Task: estimate the DFT (r2SCAN) result for OsCrPbO₆ (P312, no. 149).
Answer: effective mass of electrons 1.00 mₑ